We ran DFT (r2SCAN) on Ca diffusion by exchange with a vacancy in Ru2Al3 (I4/mmm, tetragonal) (on Al's site, paired with a vacancy of Al) (remark: not checked against measurements) and found that its solute-vacancy binding energy (positive if they attract) is 0.66 eV.

We ran optB86b-vdW on a bilayer of MoSiGeN4 (N-Si-N-Mo-N-Ge-N from the bottom) on MoSi2N4 in AbBcBbA AbBcBbA stacking (sites lettered from the bottom, anions in capitals, strained to a common lattice) (remark: not checked against measurements) and found that its energy relative to AbBcBbA BcCaCcB stacking is 61.20 meV per unit cell, its interlayer spacing between the facing atomic planes is 3.477 Å and its electrostatic potential step (vacuum above minus below) is -569.0 mV.

When interstitial O near the Si(110)/SiO2 interface (0.9 Å into the amorphous SiO2 from interface 2, bonded to 2 Si at charge 0) is calculated with hybrid DFT (HSE06) (remark: one site in one model; the defect moves or rebonds away from this site), the net spin moment (charge state 0) is 0.00 μB, the length of the O atom's shortest bond, to Si (charge state 0) is 1.620 Å and the intrinsic atomic orbital (IAO) charge of the O atom (charge state 0) is -0.90 e.

We ran transition-state theory on r²SCAN+rVV10 on a single Ni adatom on Au(100) (remark: this method missed its lab check on barriers) and found that its rate per path of hopping in the easiest direction (25 °C) is 0.00025 s⁻¹, its rate per path of hopping in the easiest direction (100 °C) is 0.46 s⁻¹, its rate per path of hopping in the easiest direction (250 °C) is 2400 s⁻¹ and its rate per path of hopping in the easiest direction (400 °C) is 280000 s⁻¹.

We ran r²SCAN+rVV10 on wurtzite-type Al0.75Sc0.25N doped with hafnium on 2.08% of the cation sites and carbon on 2.08% of the anion sites (stress-free, one quasi-random Al35Sc12HfCN47 cell, lowest unconstrained path found for polarization reversal in 48 formula units) and found that its volume per cation site (at the transition state) is 22.87 Å³, its c/a ratio (at the transition state) is 1.522 and its computed band gap (at the transition state) is 2.98 eV.

When a neutral N atom on Si's site in clean Si(001)-2×1, strained by −1.5% in its plane (2.29 nm² cell) is calculated with r²SCAN+rVV10 (remark: this method missed its lab check; includes a rearrangement of the surface), the segregation energy from the ninth atomic layer to the top atomic layer (negative if favourable) is -2.33 eV, the segregation energy from the ninth atomic layer to the third atomic layer (between the dimer rows) (negative if favourable) is 0.09 eV, the segregation energy from the ninth atomic layer to the third atomic layer (under a dimer row) (negative if favourable) is -1.37 eV, the segregation energy from the ninth atomic layer to the fourth atomic layer (between the dimer rows) (negative if favourable) is 0.03 eV, the segregation energy from the ninth atomic layer to the fourth atomic layer (under a dimer row) (negative if favourable) is -1.53 eV and the segregation energy from the ninth atomic layer to the sixth atomic layer (negative if favourable) is 0.02 eV.

We ran LAK on r²SCAN geometries on the metal atom (of those within 4 Å) whose 1s level changes most at interstitial H (charge +1) in a-InGaZnO (In:Ga:Zn = 1:2:1) (remark: such values missed their lab check; a learned potential made the glass; some sites include a lasting rearrangement of the glass) and found that its size of the quadrupole coupling C_Q of ⁶⁷Zn (mean over 13 sites where that is Zn) is 27.1 MHz, its size of the quadrupole coupling C_Q of ⁶⁷Zn (lowest of 13 sites where that is Zn) is 18.5 MHz, its size of the quadrupole coupling C_Q of ⁶⁷Zn (highest of 13 sites where that is Zn) is 54.9 MHz, its scatter (1σ) of the size of the quadrupole coupling C_Q of ⁶⁷Zn (over 13 sites where that is Zn) is 10.1 MHz, its size of the quadrupole coupling C_Q of ⁷¹Ga (mean over 9 sites where that is Ga) is 18.3 MHz and its size of the quadrupole coupling C_Q of ⁷¹Ga (lowest of 9 sites where that is Ga) is 11.9 MHz.

When the dissociation of adsorbed CH3CH(CH3)OH into CH3CH(CH3)O* and H* on Ir(111) bearing 1.9 hexafluoroacetylacetonate per nm² (1.61 nm² cell, hfac: hexafluoroacetylacetonate) is calculated with rev-vdW-DF2 (remark: this method missed its lab check on clean surfaces' barriers), the activation barrier from the adsorbed reactant is 0.87 eV.